crystal; symmetry; system; functional; remark; result
hexagonal La3PdGa3Ge2; P-62m, No. 189; Bi substituting for Ge (Bi(Ge)), doped with 16.7% bismuth; r2SCAN; -; near-Fermi-level density of states (DOS, window half-width ≈ 0.4 eV) 0.448 states/eV per atom
hexagonal YZrZn6; P-6m2, No. 187; -; r2SCAN-L; -; near-Fermi-level density of states (DOS, window half-width ≈ 0.4 eV) 0.447 states/eV per atom
Sr2MgIn2; P4/mbm; Zn substituting for In, 1 in 12; HSE06; doubtful; near-Fermi-level density of states (DOS, window half-width ≈ 0.4 eV) 0.627 states/eV per atom
tetragonal FePt6Pd; P4/mmm, No. 123; neutral Pd on the Fe site (Pd(Fe)), supercell of 32 atoms; PBEsol; -; "near-Fermi-level density of states (DOS, window half-width ≈ 0.4 eV) 1.130 states/eV per atom; spin polarisation near the Fermi level -5.18 %; total spin magnetic moment of the cell 14.92 μB; maximum atom-resolved spin moment 3.272 μB"